DFT results

rVV10 run on PtOS in P3m1 finished: lattice parameter along the a axis = 3.412 Å, c-axis lattice parameter = 4.407 Å, mass density = 9.085 g/cm^3, average nearest-neighbor distance = 2.248 Å, average distance d_avg from S to the 3 nearest atoms = 2.317 Å
rev-vdW-DF2 run on NbWSe3Te in P3m1, Sb substituting for Se (site 3 of 3), under -1% of biaxial strain in the (0001) plane, 1 in 12 finished: lattice parameter along the a axis = 3.401 Å, c-axis lattice parameter = 13.15 Å, avg. dopant–NN distance (3 neighbors) = 2.771 Å, relative change in volume per atom = -0.279 %
r2SCAN meta-GGA run on Ga2NiLi in Fm-3m, no. 225 finished: lattice parameter along the a axis = 5.837 Å
DFT (PBEsol) run on Zn4Cd8Se5S3Te4 in P1, no. 1, gold at the cadmium position (site 5 of 8), 12.5% Au substitution finished: lattice parameter along the a axis = 8.051 Å, b-axis lattice constant = 8.343 Å, c-axis lattice parameter = 11.05 Å, avg. dopant–NN distance (4 neighbors) = 2.619 Å, relative change in volume per atom = -1.320 %
DFT (PBEsol) run on Ta2ZrC3 in P-3m1, no. 164 finished: lattice parameter along the a axis = 3.188 Å, c-axis lattice parameter = 7.823 Å
DFT (PBE) run on NiPtSi2 in Pmn21, no. 31 finished: lattice parameter along the a axis = 3.523 Å, b-axis lattice constant = 5.397 Å, c-axis lattice parameter = 5.842 Å
PBE+D3(BJ) run on Mg2Br3I in P3m1, Na substituting for Mg (next to 6 Br), 1 in 8 finished: lattice parameter along the a axis = 3.905 Å, c-axis lattice parameter = 12.75 Å, avg. dopant–NN distance (6 neighbors) = 2.838 Å, relative change in volume per atom = -0.381 %
DFT (PBEsol) run on Sc2O2Se in I4/mmm finished: lattice parameter along the a axis = 3.584 Å, c-axis lattice parameter = 11.22 Å
DFT (PBE) run on Fe3CoPt5Ni3 in P2/m finished: lattice parameter along the a axis = 5.321 Å, b-axis lattice constant = 3.787 Å, c-axis lattice parameter = 8.282 Å
DFT-LDA run on Ni4GeSi3 in Pm, no. 6 finished: lattice parameter along the a axis = 5.103 Å, b-axis lattice constant = 3.356 Å, c-axis lattice parameter = 5.522 Å
r2SCAN meta-GGA run on dipotassium sodium hexafluoroaluminate in Fm-3m, no. 225, magnesium at the sodium position, 1 of 4 replaced finished: lattice parameter along the a axis = 8.084 Å, avg. dopant–NN distance (6 neighbors) = 2.131 Å, relative change in volume per atom = 0.513 %
DFT (PBEsol) run on NiCu5 in P4/mmm finished: lattice parameter along the a axis = 2.505 Å, c-axis lattice parameter = 10.61 Å, mass density = 9.389 g/cm^3, average nearest-neighbor distance = 2.488 Å, shortest interatomic distance = 2.471 Å